Calculated properties

r2SCAN with spin–orbit coupling run on tetragonal CsRu2As2 [I4/mmm], r2SCAN structure finished: average carrier speed at the Fermi level = 3.82 ×10⁵ m/s